Compound	Space group	System	Method	Remark	Result
Pb3ZrTi2O9	No. 6	-	PBEsol	doubtful	hole mass (harmonic mean over directions) 0.512 m_e
Al4C2SSe	I-4	-	SOGGA	-	hole mass (harmonic mean over directions) 0.427 m_e; shear modulus (Hill average) 62.28 GPa; Young's modulus (Hill average) 157.9 GPa; elastic constant C11 169.7 GPa; elastic constant C12 81.57 GPa
chloranil (C6Cl4O2)	-	ε_biax = +0.75% in the (001) plane	r2SCAN+D3(BJ)	doubtful	hole mass (harmonic mean over directions) 2.765 m_e
CsHgCoH6	No. 149	at 3 GPa	vdW-DF3-opt1	doubtful	hole mass (harmonic mean over directions) 5.893 m_e
Sr2TaNbN2O4	No. 103	at 7.5 GPa	r²SCAN	-	hole mass (harmonic mean over directions) 0.492 m_e
BaHfSb2O8	C2/m	+0.75% biaxial strain in the (001) plane	LDA	doubtful	hole mass (harmonic mean over directions) 3.436 m_e
CsKReBr6	No. 216	-	LDA+U	not the ground state; doubtful: the gap is so narrow that the bands may be inverted	hole mass (harmonic mean over directions) 1.556 m_e
moganite (SiO2)	-	-	GLLB-SC	doubtful	hole mass (harmonic mean over directions) 3.485 m_e